Q: What does r2SCAN give for rock-salt SnTe (Fm-3m)?
A: The density is 6.31 g/cm³ and the cohesive energy is 3.01 eV/atom.
As measured, it has a density of 6.45 g/cm³ (298 K) and a cohesive energy of 568 kJ/mol, or 2.94 eV per atom (heats of formation).

Task: estimate the r2SCAN+rVV10 result for KAg₅Se (P4/nmm, no. 129).
Answer: density 7.68 g/cm³, energy above competing phases 45 meV/atom, cohesive energy 3.08 eV/atom and states at Fermi level 0.14 per eV per atom

Task: estimate the HSE06 result for BaCu₂O₂ (I4₁/amd, no. 141).
Answer: calculated least direct gap 2.60 eV, density 5.92 g/cm³ and energy above competing phases -51 meV/atom

Q: What does r2SCAN give for TiMoH₃ (Cmme, no. 67)?
A: The formation energy is -0.21 eV/atom.

Q: What does r2SCAN+rVV10 give for RbMnBi (P4/nmm, no. 129)?
A: The density-of-states mass of the electrons is 0.14 mₑ, the electron mass in the lightest direction is 0.14 mₑ, the electron mass in the heaviest direction is 0.18 mₑ, the electrons' distance to the next band at their edge is 0.62 eV, the density-of-states mass of the holes is 2.55 mₑ and the hole mass in the lightest direction is 0.51 mₑ.

Task: estimate the HSE06 result for CsBi₂ClF₆ (Pnnm, no. 58).
Answer: calculated band gap 5.60 eV

Q: What does r2SCAN+rVV10 give for LiTaSiO5 (P21/c)?
A: The net magnetic moment is 0.00 μB/atom.

Task: estimate the PBEsol result for BaMg₂Ag₄Ge₂ (P4/mmm, no. 123).
Answer: density 6.95 g/cm³ and states at Fermi level 0.30 per eV per atom